{"formula": "Rb2LiCrI6", "sg": "P-3m1", "case": "(0001) biaxial strain, ε = -2.25%", "xc": "MACE-MPA-0 (machine-learned potential)", "energy relative to the unstrained cell [meV/atom]": 3.142, "mean in-plane stress, positive in tension [GPa]": -0.597}
{"formula": "CdHg2S2Se", "sg": "R3m", "case": "-1.5% biaxial strain in the (0001) plane", "xc": "Stillinger-Weber (force field)", "energy relative to the unstrained cell [meV/atom]": 4.267, "mean in-plane stress, positive in tension [GPa]": -1.782}
{"formula": "Sn2PtS3Se3", "sg": "P3m1", "case": "+1% strain applied along the [1-100] axis", "xc": "MACE-MPA-0+D3(BJ) (machine-learned potential)", "energy relative to the unstrained cell [meV/atom]": 0.726, "uniaxial stress, positive in tension [GPa]": 1.023}
{"formula": "TiSn3S8", "sg": "R-3m", "case": "(11-20) biaxial strain, ε = +2%", "xc": "PBEsol", "energy relative to the unstrained cell [meV/atom]": 4.389, "mean in-plane stress, positive in tension [GPa]": 1.760}
{"formula": "monoclinic aluminum orthoniobate", "sg": "C2/m", "case": "[100]–[010] shear strain: +1.5%", "xc": "PBEsol", "energy relative to the unstrained cell [meV/atom]": 0.493, "shear stress [GPa]": 0.895}
{"formula": "HgZn4S2Te3", "sg": "R3m", "case": "(0001) biaxial strain, ε = -0.5%", "xc": "BEEF-vdW", "energy relative to the unstrained cell [meV/atom]": 0.448, "mean in-plane stress, positive in tension [GPa]": -0.400}
{"formula": "C14 TaCo2", "case": "+1.5% strain applied along the [11-20] axis", "xc": "EAM (force field)", "energy relative to the unstrained cell [meV/atom]": 1.678, "uniaxial stress, positive in tension [GPa]": 2.722}
{"formula": "GaAl4N2P3", "sg": "R3m", "case": "(10-10) biaxial strain, ε = +0.8%", "xc": "r2SCAN", "energy relative to the unstrained cell [meV/atom]": 1.386, "mean in-plane stress, positive in tension [GPa]": 1.761}
{"formula": "B1 cadmium(II) selenide", "case": "[110]–[001] shear strain: +1.8%", "xc": "HSE06", "energy relative to the unstrained cell [meV/atom]": 0.722, "shear stress [GPa]": 0.554}
{"formula": "hunchunite (Au2Pb)", "case": "(001)-plane biaxial strain: -1.5%, cell clamped out of plane", "xc": "LDA", "energy relative to the unstrained cell [meV/atom]": 7.990, "mean in-plane stress, positive in tension [GPa]": -4.317}
{"formula": "Ga4NAs3", "sg": "Cm", "case": "[010]–[100] shear strain: +2.25%", "xc": "GFN1-xTB (tight binding)", "energy relative to the unstrained cell [meV/atom]": 0.841, "shear stress [GPa]": 0.577}
{"formula": "CuNbO3", "sg": "C2/m", "case": "+0.5% uniaxial strain along [001]", "xc": "PBEsol", "energy relative to the unstrained cell [meV/atom]": -0.056, "uniaxial stress, positive in tension [GPa]": 0.379}